DFT results

| formula | space group | system | theory | remark | result |
|---|---|---|---|---|---|
| monoclinic HfO2 | P21/c | Y on Hf's site next to interstitial H, charge 0 | r2SCAN | - | O Bader charge (one atom, 3.6 Å from the defect center) -1.30 e; Hf Bader charge (one atom, 4.0 Å from the defect center) 2.64 e; O Bader charge (one atom, 4.6 Å from the defect center) -1.35 e; O Bader charge (one atom, 5.1 Å from the defect center) -1.34 e |
| wurtzite AlN with Zn on 12.5% of the cation sites and Ge on 12.5% of the cation sites | - | stress-free, one quasi-random Al36Zn6Ge6N48 cell | r2SCAN | the same calculation in r2SCAN+rVV10 missed its lab check | high-frequency relative permittivity ε∞ perpendicular to c 4.55; ion-clamped dielectric constant parallel to c 4.76 |
| amorphous InGaZnO4 | - | O atom (bonded to 1 Ga and 2 Zn; 2.93 Å from the defect) at interstitial H (charge -1; as H on metal; nearest metals Zn at 1.6 Å, In at 2.0 Å, Zn at 2.5 Å, Zn at 2.5 Å and Ga at 3.0 Å) | HSE06 on r2SCAN geometries | such values missed their lab check; a learned potential made the glass; usually not the lowest form at this charge; the sign means little, as η is near 1 | ¹⁷O quadrupolar coupling constant C_Q -3.68 MHz |
| H⁺ release from aqueous [Au(NH3)(H2O)]⁺ to form dissolved [Au(NH3)(OH)] | - | - | ωB97M-V/SMD//B3LYP-D4 with 12 explicit outer waters plus a DLPNO-CCSD(T) correction found without them | the same calculation in ωB97M-V/SMD missed its lab check; the method's mean absolute error on like measurements is 1.9 log units; a structure keeps a stray imaginary mode | negative base-10 logarithm of the acid dissociation constant at 25 °C 1.4 |
| V_O near the a-HfO2/a-In3GaZn2O8 interface | - | 0.5 Å into the amorphous In3GaZn2O8 from interface 1, total charge 0, reaction: the O vacancy + H2 → 2 H on its cations | RPBE + transition-state theory with a kT/h prefactor | one path at one site in one model; not checked against measurements | log10 kf (kf in s⁻¹, ZPE-corrected) at 125 °C 0.8; log10 kf (kf in s⁻¹, ZPE-corrected) at 400 °C 6.0; log10 k_−1 (k_−1 in s⁻¹, reverse step, ZPE-corrected) at 125 °C 4.1; log10 k_−1 (k_−1 in s⁻¹, reverse step, ZPE-corrected) at 400 °C 7.9 |
| gas-phase reaction between ReCl5 and atomic H yielding ReCl4 and HCl by abstraction | - | - | ωB97X-D3(BJ) | - | q_Hirshfeld(Re) in product 1 0.44 e; distance between the newly bonded H and Cl atoms in the second product 1.28 Å; H–Cl Mayer bond order in the second product (new bond) 0.99 |
| single hydrogen atom at an oxygen vacancy site in amorphous In-Ga-Zn oxide, cation ratio In:Ga:Zn = 4:2:3 | - | mean over 3 sites with 3 In + 1 Zn around the site | HSE06 | a learned potential made the glass; not checked against measurements | H incorporation energy per atom in the vacancy, referenced to H2 gas, charge 0 when empty and +1 when filled, Fermi level at the CBM (negative is favorable) -0.61 eV |
| reaction Ru(CH3)Cp(CO)2* + O* → Ru(cyclo[CCHCHCHCH])(CH3)(CO)2* + OH* on Ru(0001) | - | - | RPBE//rev-vdW-DF2 | - | activation barrier from reactants adsorbed at infinite separation 1.36 eV |